Simulation summary

With MACE-MPA-0 (machine-learned potential), we obtain for Cu3Fe2Co (Pm) (at 4 GPa) (remark: doubtful) a volume per atom of 11.5 Å^3/atom.